Calculations on monoclinic La6As5F (space group #12) with r²SCAN+rVV10 yield a bare Drude plasma energy of 3.22 eV, an energy of the lowest-lying plasmon of 1.16 eV, an energy width of the transparent range above the plasmon of 0.00 eV, a solar absorptance αs (opaque) of 66 %, a visible light transmittance of a 10 nm film of 50 % and an energy width ΔE of the hyperbolic window of 0.00 eV.

With r²SCAN+rVV10, we obtain for triclinic C3H12N12O3 (space group #2) a distance between the nearest hydrogen and nitrogen atoms of 1.01 Å, a distance between the nearest carbon and hydrogen atoms of 1.09 Å, a distance between the nearest oxygen and nitrogen atoms of 1.24 Å, a minimum N–N interatomic distance of 1.29 Å and a distance between the nearest carbon and nitrogen atoms of 1.33 Å.

With r²SCAN+rVV10, we obtain for monoclinic NaTl2GaBr4 (space group #10) a magnitude of the Ga quadrupole coupling constant of 1.75 MHz and a highest Ga NQR frequency of 0.947 MHz.

Calculations on La2CuAg2 (space group Amm2) with DFT (r2SCAN) yield a reflectance at 450 nm of 41 %, a reflectance at 550 nm of 56 %, a reflectance at 633 nm of 66 % and a reflectance at 650 nm of 68 %.

Calculations on tetragonal SrTe3 (space group #113) with r²SCAN+rVV10 shifted to the HSE06 gap yield a long-wavelength limit of the optical refractive index n∞ of 3.62, an ε∞ of 13.1, a refractive index at 589 nm of 5.30, a long-wavelength birefringence of 0.138, a birefringence at 589 nm of 1.209 and a threshold energy for direct absorption of 1 per micrometer of 1.53 eV.

With DFT (r2SCAN), we obtain for tetragonal Hf6AlSn (space group #123) a reflectance at 450 nm of 53 %, a reflectance at 550 nm of 55 %, a reflectance at 633 nm of 58 % and a reflectance at 650 nm of 59 %.

With DFT (r2SCAN), we obtain for trigonal Ti2Rh3Cu (space group #164) an incompressibility of 214 GPa.

Calculations on triclinic C17H14O4 (space group #2) with r²SCAN+SOC yield a r2SCAN band gap with spin-orbit coupling of 1.90 eV.

With DFT (r2SCAN), we obtain for monoclinic K2HAsO4·6H2O (space group #9) an arsenic 4p occupation number per atom of 1.2, a barycentre of the filled part of the As 4p band referenced to the valence band edge Ev of -3.91 eV, an oxygen 2p occupation number per atom of 5.0 and a barycentre of the filled part of the O 2p band referenced to the valence band edge Ev of -2.46 eV.

Calculations on monoclinic CeZnB5O10 (space group #14) with r²SCAN+U yield a magnetic moment on the cerium atom of 0.94 μB.

With DFT (r2SCAN), we obtain for Hf2RhAu (space group P4/mmm) a reflectance at 450 nm of 27 %, a reflectance at 550 nm of 51 %, a reflectance at 633 nm of 65 % and a reflectance at 650 nm of 68 %.

With r²SCAN+rVV10, we obtain for monoclinic LiPtCl4 (space group #15) a hole DOS effective mass of 12 mₑ, a Nv at room temperature of 9.9e+20 per cm³ and an E(VB) − E(VB−1) in the spin channel of the valence-band maximum of 0.00 eV.

With DFT (r2SCAN), we obtain for CePaO4 (space group R-3m) an electron effective mass of 4.90 mₑ.

Calculations on Y2IrSn2 (space group C2/m) with DFT (r2SCAN) yield an ε2^inter(0.5 eV) of 37, an ε2^inter(0.75 eV) of 27, an ε2^inter(1 eV) of 22, an ε2^inter(1.25 eV) of 18, an ε2^inter(1.5 eV) of 17 and an ε2^inter(2 eV) of 15.

Calculations on tetragonal Ca2Pd4Sn3Ge (space group #115) with DFT (r2SCAN) yield a formation enthalpy of -0.67 eV per atom.

Calculations on tetragonal Co4Ga (space group #87) with DFT (r2SCAN) yield an elastic constant C11 of 257 GPa, an elastic constant C12 of 130 GPa, an elastic constant C13 of 162 GPa, an elastic constant C33 of 242 GPa, an elastic constant C44 of 124 GPa and an elastic constant C66 of 99.4 GPa.